Calculated properties

## low-density a-InGaZnO4 (ρ = 4.75 g/cm³), O atom (neighbours Ga at 1.84 Å (which has 4 O), Zn at 1.94 Å (4 O), In at 2.12 Å (5 O)), sample 8, generated by quenching, no defect introduced, smeared by 1 eV, energy axis anchored to the peak position measured for ZnO
r2SCAN with half a core hole results
remark: not checked against measurements; a learned potential made the glass
maximum cross-section σ_max of the 1st of 2 O K-edge absorption peaks: 0.70 Mb
σ_peak (O K-edge, 2nd of 2 peaks): 1.15 Mb

## elemental ruthenium (Ru) [P63/mmc, No. 194], brittle cleavage along a (0001) sheet of Ag solutes occupying Ru lattice sites, Ag areal density 3.95 nm⁻², i.e. 1 per 4 in-plane primitive cells, uncharged cell, interlayer spacing 2.13 Å at the cut
PBEsol on rescaled r2SCAN geometries results
remark: not checked against measurements
change in unrelaxed cleavage energy per Ag atom with respect to the pristine crystal: -1.54 eV
rigid-block cohesive strength estimated at the separation of maximum traction in r2SCAN: 36.3 GPa
estimated change in peak cohesive stress (σ_max − σ_max,pure)/σ_max,pure at the r2SCAN peak-traction opening: -13.9 %

## gas-phase addition W((CH3)3CN)2(N(CH3)2)2 + HCl → W((CH3)3CNH)((CH3)3CN)(N(CH3)2)2Cl
ωB97X-D3(BJ) results
interatomic distance of the former H–Cl bond in the product: 2.40 angstrom
Mayer bond order between the formerly bonded H and Cl atoms in the product: 0.03
length of the newly formed W–Cl bond in the product: 2.50 angstrom
MBO of the newly formed W–Cl bond in the product: 0.77
length of the newly formed H–N bond in the product: 1.01 angstrom
MBO of the newly formed H–N bond in the product: 0.93

## beta-Ga2O3 [C2/m], Tc on Ga's site, charge +3, spin 1/2, on the Ga site with 4 O at a mean 1.84 Å, about Cs symmetry, nucleus: Ga with 6 O at 1.90 to 2.23 Å, 3.55 Å from the atom with the most spin, mean of 2 alike
r2SCAN on HSE06 geometries results
⁶⁹Ga nuclear quadrupole coupling eQV_zz/h: 22.0 MHz
Voronoi atomic spin population ρ: 0.006 electrons

## bare Ge(111), with adatoms and rest atoms (2×2), etch step CH2F2(g) → CH2F (on 1 Ge) + F (on 1 Ge) (CH2F2 breaking its C-F bond), 1.66 nm² surface cell
HSE06-D3(BJ)//r2SCAN+rVV10 results
remark: its k-points omit Γ, so the gap may be too wide
theoretical thin-slab bandgap (before the etch step, surface states included): 0.86 eV
vacuum-referenced highest occupied eigenvalue of the slab prior to the step: -4.87 eV
vacuum-referenced lowest unoccupied eigenvalue of the slab prior to the step: -4.01 eV
theoretical band gap of the thin slab at the transition state, including surface states: 0.83 eV
theoretical post-reaction thin-slab bandgap (products adsorbed, surface states included): 0.80 eV

## titanium(III) nitride (TiN) [Fm-3m, No. 225], C(i) diffusion, ground state C on a N site with the N atom pushed out, 1 bar each of CH4 and H2, dilute limit, no compound formation
r2SCAN + harmonic transition-state theory results
remark: not checked against measurements; a lower path may have been missed
log₁₀ of the permeability Φ (atoms m⁻¹ s⁻¹) at 100 °C: -87.2
log₁₀ of the permeability Φ (atoms m⁻¹ s⁻¹) at 400 °C: -35.9
log₁₀ of the permeability Φ (atoms m⁻¹ s⁻¹) at 800 °C: -11.9

## α-cristobalite SiO2(101) at a single-silanol coverage of 4.9 groups/nm², etch step (*NH)SiF3 + HF(g) → *NH2 + SiF4(g) (HF breaking the last Si-N back bond), 1.63 nm² surface cell
rev-vdW-DF2//r2SCAN+rVV10 results
remark: not checked against measurements; the reference surface relaxed to a lower form
E_ads of the reactant (negative if bound): -0.57 eV
E_rxn (non-interacting products minus non-interacting reactants): -0.38 eV
reaction energy E_rxn (separated reactants to separated products, best of the sites sampled): -0.54 eV
reaction energy from separated reactants to adsorbed products: -0.61 eV
energy required to desorb the volatile reaction product: 0.23 eV

## hydroxylated m-HfO2(-111) with 2.3 terminal and 2.3 bridging OH groups per nm², band of the bend of OH bonded to two Hf (the highest in wavenumber of 4 such; one mode per cell) at the reacting site after the step O-HfCl3* + H2O → O-HfCl2(OH)* + HCl (earlier: HfCl4 binds at O-H and loses Cl as HCl), cell area 1.3 nm²
r2SCAN+rVV10 results
remark: not checked against measurements; the product may have lower forms
absolute IR intensity A per cell (E-field perpendicular to the surface): 56 km/mol

## amorphous gallium-zinc oxide (1:5 Ga:Zn), O atom (of a hydroxyl; neighbours Zn at 1.97 Å (which has 4 O), Zn at 1.98 Å (4 O), Zn at 2.46 Å (5 O); H at 0.971 Å; 0.97 Å from the defect) at interstitial H (charge +1; as a hydroxyl; nearest metals Zn at 2.3 Å, Zn at 2.3 Å, Zn at 2.5 Å, Zn at 2.6 Å and Zn at 2.6 Å)
r2SCAN meta-GGA results
remark: not checked against measurements; a learned potential made the glass; without the cell's charged background, about 0.2 eV higher per unit of positive charge; with the core hole its sign may differ
initial-state O 1s core-level binding energy shift relative to the O average in the defect-free film: 0.47 eV
initial-state oxygen 1s core-electron binding energy minus that of the same atom without the defect: 1.04 eV

## Co substituting for Ni at the Σ5 (310)[001] symmetric tilt grain boundary in fluorite NiSi2, one solute atom per 0.92 nm²
DFT (PBEsol) results
remark: not checked against measurements; the fracture surfaces are metastable; the cut leaves faces that lie above the crystal's plain ones
Rice-Wang change in work of separation per solute atom, solute at its most stable site on either fracture surface (negative if embrittling): 0.33 eV

## clean Cu(111), O atom (in C4CoO4; bonded to C; O-C 1.16 Å; one of 6 alike) of reacted Co2(CO)8 (split into 2 × C4CoO4 (on Cu)), adsorbed at an areal density of 1.14/nm²
r2SCAN ΔSCF on r2SCAN+rVV10 geometries results
remark: its lab check passed, but had no case like this; other products may be lower
O 1s core-level binding energy (CLBE, Fermi-level reference, aligned to one measured peak): 531.86 eV

## scission of the Si-N bond of Si(OH)F2-NHSiH3 (a Si3N4 model cluster) by H2F3⁻ in aqueous solution, associative attack at 1 molar etchant, with 3 more water molecules included explicitly
r2SCAN-D4/SMD//B3LYP-D4 results
remark: this method missed its lab check
relative Gibbs energy of the pre-reactive complex (25 °C, separated reactants as zero): 3.7 kJ/mol
relative Gibbs energy of TS1 (Si-F formation, 25 °C, separated reactants taken as zero): 17.7 kJ/mol
ΔG(INT1, adduct) at 25 °C relative to separated reactants: -9.9 kJ/mol
free energy at 25 °C of the second activated complex (2 hydrogen transfers) relative to the sum of the individual reactant free energies: -3.3 kJ/mol
free energy of intermediate 2 (an adduct) with respect to the isolated reactants at 25 °C: -24.5 kJ/mol
ΔGPC relative to isolated reactants (T = 25 °C): -61.6 kJ/mol

## wurtzite indium mononitride [P63mc, No. 186], Ag interstitial (Ag(i))
HSE06 hybrid DFT results
shortest Ag–N bond length, q = +1: 2.28 angstrom

## Ti-N bond rupture in aqueous solution for the cluster Ti(OH)3-NHTi(OH)3 (model of the oxidized Ti nitride surface) attacked by HO2⁻ with its O-O bond left intact, 3 additional explicit water molecules, 1 M etchant, alternative to the lowest pathway found, incoming group binds to the metal first
r2SCAN-D4/SMD//B3LYP-D4 results
remark: this method missed its lab check; the metal has fewer neighbors than in many solids, so may react far more easily than its film; the metal may hold too few waters; ωB97M-V's barriers on metals are below measured ones; forms with a further bridge, which can be much lower, were left out
Gibbs free energy barrier at 25 °C (largest rise from the reactants or any preceding minimum): 20.4 kJ/mol

## rock-salt magnesium monoxide, Ga at the Mg position (GaMg), charge 0, spin 1/2, about Oh symmetry, nucleus: Mg with 6 O at 2.10 to 2.11 Å, 2.99 Å from the atom with the most spin, mean of 12 alike
r2SCAN on HSE06 geometries results
remark: this charge is never the stable one
²⁵Mg quadrupolar coupling constant CQ: 1.04 MHz
Voronoi atomic spin population ρ: 0.001 electrons

## trinickel silicide (Ni3Si) [Pm-3m, No. 221], vacancy-mediated La diffusion, occupying the Ni lattice site, associated with a missing Ni atom
optB86b-vdW on r2SCAN geometries results
remark: not checked against measurements; the host rearranges differently round the pair and the lone vacancy; in the lowest pair an atom of Si has filled the Ni vacancy and left its own site empty
solute–vacancy binding energy (positive = attractive): 2.17 eV